Computed values

With r²SCAN ΔSCF, we obtain for an O atom (neighbours In at 2.01 Å (which has 6 O), In at 2.12 Å (6 O), In at 2.16 Å (5 O); 2.68 Å from the defect) at interstitial H (charge -1; as H on metal; nearest metals In at 1.8 Å, Zn at 1.9 Å, In at 2.8 Å, Zn at 2.9 Å and In at 2.9 Å) in amorphous InZnO_x (In/Zn = 5/1) (remark: not checked against measurements; a learned potential made the glass; usually not the lowest form at this charge; without the cell's charged background, about 0.2 eV higher per unit of positive charge) a core-level O 1s binding-energy shift (relative to its element's mean in the defect-free film) of -0.59 eV. Calculations on the etch step (*O)3Si(NH2) + HF(g) + HF(g) → (*O)2SiF(NH2) + *OH + HF(g) (HF breaking the Si-O back bond, with a second HF as the proton's relay) on α-cristobalite SiO2(101) with 4.9 NH2 per 100 Å² (1.63 nm² surface cell) with RPBE//r²SCAN+rVV10 (remark: r2SCAN+rVV10 missed its lab check on barriers; a higher saddle may lie on the way; the surface is metastable, as it has a lower form) yield an activation barrier (from the adsorbed state) of 1.76 eV, a transition-state energy (relative to the separated reactants) of 0.89 eV and a reverse barrier (from the adsorbed products) of 0.17 eV. Calculations on RuCp2 adsorbed on bare WC(0001), ending in W (undissociated, 1.14 molecules/nm²) with rev-vdW-DF2 (remark: the same calculation in r2SCAN+rVV10 missed its lab check; partly dissociated, with a bond stretched by over 18%) yield an adsorption energy (negative if bound) of -3.28 eV. With binary-encounter-Bethe (BEB) theory on G0W0 levels//ωB97X-D3(BJ), we obtain for gaseous Mo(NMe2)4 (name: tetrakis(dimethylamido)molybdenum) (remark: not checked against measurements) a peak total electron-impact ionization cross section of 44.0 Å² and an electron energy at the peak of the ionization cross section of 70 eV. Calculations on an In atom (bonded to 4 O and 1 H; to 4 O without the defect; 2.02 Å from the defect) at interstitial H (charge -1; as H on metal; nearest metals In at 2.0 Å, In at 2.0 Å, Ga at 2.6 Å, Zn at 3.2 Å and In at 3.3 Å) in amorphous mixed oxide of indium, gallium and zinc in the atomic proportions 2:3:1 with r2SCAN meta-GGA (remark: not checked against measurements; a learned potential made the glass; usually not the lowest form at this charge; without the cell's charged background, about 0.2 eV higher per unit of positive charge; with the core hole its sign may differ) yield an initial-state In 1s binding-energy shift (relative to its element's mean in the defect-free film) of -0.08 eV and an initial-state In 1s binding-energy shift (relative to the same atom without the defect) of -0.05 eV. Calculations on gaseous Cu(NMe2) (name: (dimethylamido)copper) with binary-encounter-Bethe (BEB) theory on G0W0 levels//ωB97X-D3(BJ) (remark: not checked against measurements) yield an electron-impact ionization rate coefficient (Maxwellian electrons, kT = 2 eV) of 7.8e-16 m³/s, an electron-impact ionization rate coefficient (Maxwellian electrons, kT = 3 eV) of 4.3e-15 m³/s, an electron-impact ionization rate coefficient (Maxwellian electrons, kT = 5 eV) of 2.2e-14 m³/s and an electron-impact ionization rate coefficient (Maxwellian electrons, kT = 10 eV) of 9.8e-14 m³/s. Calculations on a Zn atom (with a share of the trapped electrons; neighbours O at 1.94, 2.04 and 2.06 Å; nearest metal Zn at 2.44 Å; 4.71 Å from the defect) at interstitial H (charge -1; as a hydroxyl; nearest metals Zn at 2.6 Å, In at 2.6 Å, In at 2.9 Å, In at 2.9 Å and In at 3.0 Å) in amorphous In-Ga-Zn oxide (In:Ga:Zn = 2:1:2) with HSE06 on r²SCAN geometries (remark: such values missed their lab check; a learned potential made the glass; it may ionize in a larger cell; metals trap two of the electrons, and in HSE06 such forms are almost never as stable as charge +1) yield a quadrupole coupling C_Q of ⁶⁷Zn of -16.5 MHz and a field-gradient asymmetry η of 0.71. Calculations on the reaction Ru(Me-amd)2(CO)2* + O* → Ru(Me-amd)(CO)2* + CH3NC(CH3)(O)NCH3* on Ru(0001) (Me-amd: N,N'-dimethylacetamidinate) with rev-vdW-DF2 (remark: this method missed its lab check; the saddle is only one stage's, and another may be higher; the barrier may be far too high, as the path may not begin at the reactant's lowest pose; DFT didn't follow the whole path) yield an activation barrier from the separately adsorbed reactants of 2.39 eV.